Simulation summary

AgIrF5 (space group C2/c)
functional: DFT (r2SCAN)
electron density of states mass: 21 m_e
effective density of conduction states at 300 K: 2.3e+21 per cm³
distance to the next conduction band of its spin: 0.00 eV
hole mass: 4.1 m_e
hole density of states mass: 4.3 m_e
effective density of valence states at 300 K: 2.3e+20 per cm³

triclinic C18H30N8NiO10 (space group P-1, No. 2)
functional: r2SCAN+rVV10
electron density of states mass: 6.0 m_e
effective density of conduction states at 300 K: 3.7e+20 per cm³
distance to the next conduction band of its spin: 0.26 eV
distance to the conduction bottom of the other spin: 0.00 eV
hole mass: 38 m_e
hole density of states mass: 8.0 m_e

α-Al2S3
functional: DFT (r2SCAN)
electron density of states mass: 0.97 m_e
effective density of conduction states at 300 K: 2.4e+19 per cm³
distance to the next conduction band: 0.17 eV
hole mass: 1.8 m_e
hole density of states mass: 1.5 m_e
effective density of valence states at 300 K: 4.8e+19 per cm³

rhombohedral Bi2MgZrO6 (space group R3, No. 146)
functional: DFT (r2SCAN)
electron density of states mass: 1.4 m_e
effective density of conduction states at 300 K: 4.4e+19 per cm³
distance to the next conduction band: 0.87 eV
hole mass: 3.4 m_e
hole density of states mass: 15 m_e
effective density of valence states at 300 K: 1.4e+21 per cm³

triclinic Ta3V(PO4)6 (space group P1, No. 1)
functional: r2SCAN+U
electron density of states mass: 11 m_e
effective density of conduction states at 300 K: 8.9e+20 per cm³
distance to the next conduction band of its spin: 0.48 eV
distance to the conduction bottom of the other spin: 0.53 eV
hole density of states mass: 17 m_e
effective density of valence states at 300 K: 1.8e+21 per cm³

IrP3O9 (space group P-1)
functional: DFT (r2SCAN)
electron density of states mass: 3.0 m_e
effective density of conduction states at 300 K: 1.3e+20 per cm³
distance to the next conduction band: 0.11 eV
hole mass: 4.8 m_e
hole density of states mass: 12 m_e
effective density of valence states at 300 K: 1e+21 per cm³

orthorhombic Cs2OsO4 (space group Cmcm, No. 63)
functional: r2SCAN+rVV10
electron density of states mass: 9.1 m_e
effective density of conduction states at 300 K: 6.9e+20 per cm³
distance to the next conduction band of its spin: 0.00 eV
hole mass: 12 m_e
hole density of states mass: 12 m_e
effective density of valence states at 300 K: 1e+21 per cm³

monoclinic TlPdInF6 (space group C2, No. 5)
functional: DFT (r2SCAN)
electron density of states mass: 24 m_e
effective density of conduction states at 300 K: 2.9e+21 per cm³
distance to the next conduction band: 1.61 eV
hole mass: 35 m_e
hole density of states mass: 24 m_e
effective density of valence states at 300 K: 2.9e+21 per cm³